compound & space group & method & remark & formation energy [eV per atom] \\
\hline
Li3RhO4 & Cmmm & r²SCAN & not the ground state & -1.61 \\
La2AlSi2 & Immm & GGA-PBEsol & - & -0.68 \\